DFT results

Compound; Case; Functional; Remark; Result
amorphous oxide with a metal composition of In:Ga:Zn = 2:1:2; "Zn atom (bonded to 5 O; to 4 O without the defect; 2.70 Å from the defect) at interstitial H (charge -1; as a hydroxyl; nearest metals Ga at 2.3 Å, In at 2.4 Å, In at 2.6 Å, Zn at 2.7 Å and In at 2.9 Å)"; r2SCAN meta-GGA; "such values missed their lab check; a learned potential made the glass; metals trap two of the electrons, and in HSE06 such forms are almost never as stable as charge +1; the sign means little, as η is near 1"; "quadrupole coupling C_Q of ⁶⁷Zn 16.5 MHz; field-gradient asymmetry η 0.97"
bare, unpassivated (100) TiN; "surface Ti atom (bonded to 5 N, and to Si of the adsorbate; 0.1 Å below the adsorbate-free surface's top heavy atom) beside reacted Si(nPr)Cl3 (split into C3H7Cl2Si (on Ti) and Cl (on Ti)), coverage 0.86 per nm²"; r²SCAN on r²SCAN+rVV10 geometries; other products may be lower; "Bader charge of Ti (ground state) 1.80 e; Bader charge of Ti (with the core hole, counting its charge) 1.41 e"